{"formula": "monoclinic InKRb2I2Br2", "sg": "P2/m", "xc": "r²SCAN0+SOC", "energy of mixing from Rb2KInBr4 and Rb2KInI4 in the P2/m structure [meV/atom]": 15.51}